compound & symmetry & method & remark & result \\
\hline
TmFe2Si2 & I4/mmm & r2SCAN meta-GGA & - & bulk modulus 134 GPa \\
C$_{13}$H$_{10}$N$_2$O$_8$ & P-1 & r2SCAN+rVV10 & - & mean Bader basin volume (C) 8.3 Å³; mean Bader basin volume (H) 3.4 Å³; mean Bader basin volume (O) 16.4 Å³; mean Bader basin volume (N) 14.2 Å³ \\
PdPt$_6$B$_3$ & P1 & r2SCAN meta-GGA & - & colour CIELAB (L*) 78; colour CIELAB (a*) 2; colour CIELAB (b*) 2; colour CIELAB (C*) 3 \\
RaCr$_5$Se$_8$ & C2/m & r2SCAN meta-GGA & - & states at the Fermi level per eV per atom of its element (Ra 6d) 0.10; states at the Fermi level per eV per atom of its element (Cr 3d) 0.53; states at the Fermi level per eV per atom of its element (Se 4p) 0.18 \\
CsIrTeO6 & Imma & r2SCAN meta-GGA & With all its spins parallel, the crystal lies 41 meV per spin above this order in r2SCAN, which is far more than in the model. So its spins don't follow the model, and none of these values can be relied on & mean spins with what they induce (Ir) 1.61 μB \\
TlPu3Br8 & R-3m & r2SCAN+U & - & states at the Fermi level 0.59 per eV per atom \\
CaV$_4$O$_4$(PO$_4$)$_4$ & P-1 & r2SCAN+U & - & electrons per atom (filled shells, V 3d) 2.9; band centre from the valence band top (filled shells, V 3d) -3.94 eV; electrons per atom (filled shells, P 3p) 1.0; band centre from the valence band top (filled shells, P 3p) -5.93 eV; electrons per atom (filled shells, O 2p) 4.9; band centre from the valence band top (filled shells, O 2p) -3.53 eV \\
RaRu$_2$O$_6$ & P-31m & r2SCAN meta-GGA & - & mean field temperature 942 K; Curie Weiss temperature -933 K; magnon bandwidth 208 meV; fastest magnon speed 74 km/s; slowest magnon speed 2.8 km/s \\
Sr$_2$GdRuO$_6$ & C2/m & r2SCAN meta-GGA & - & mean Bader basin volume (Sr) 16.8 Å³; mean Bader basin volume (Gd) 13.8 Å³; mean Bader basin volume (Ru) 9.7 Å³; mean Bader basin volume (O) 13.7 Å³ \\
Sc2PdSe & Cmcm & r2SCAN meta-GGA & - & electrons per atom (filled shells, Sc 3d) 1.8; band centre from the Fermi level (filled shells, Sc 3d) -2.52 eV; electrons per atom (filled shells, Pd 4d) 9.3; band centre from the Fermi level (filled shells, Pd 4d) -3.53 eV; electrons per atom (filled shells, Se 4p) 4.8; band centre from the Fermi level (filled shells, Se 4p) -4.87 eV \\
Gd$_5$Sb$_3$ & P6$_3$/mcm & r2SCAN+rVV10 & - & magnetic moment 4.82 μB per atom \\
La$_2$Ru$_2$Zn & Immm & r2SCAN meta-GGA & elastically unstable & elastic constant (C11) 111 GPa; elastic constant (C12) 102 GPa; elastic constant (C13) 66.0 GPa; elastic constant (C22) 149 GPa; elastic constant (C23) 56.5 GPa; elastic constant (C33) 150 GPa \\
Ba$_3$Cu$_2$Au$_4$ & C2/m & r2SCAN meta-GGA & - & elastic constant (C11) 74.3 GPa; elastic constant (C12) 41.6 GPa; elastic constant (C13) 30.7 GPa; elastic constant (C22) 89.7 GPa; elastic constant (C23) 42.6 GPa; elastic constant (C33) 76.5 GPa \\
CaCu4Au8 & I4/mmm & r2SCAN meta-GGA & - & electrons per atom (filled shells, Cu 3d) 9.8; band centre from the Fermi level (filled shells, Cu 3d) -2.58 eV; electrons per atom (filled shells, Au 5d) 9.8; band centre from the Fermi level (filled shells, Au 5d) -4.53 eV \\
Ac$_2$InSbO$_7$ & Imma & r2SCAN meta-GGA & - & energy above hull 0.0 meV/atom; cohesive energy 5.58 eV/atom; density 8.08 g/cm³; formation energy with spin-orbit coupling -2.679 eV/atom \\
LaIrAsF & P4/nmm & r2SCAN meta-GGA & - & interband ε2 (3 eV) 16; interband ε2 (5 eV) 6.3 \\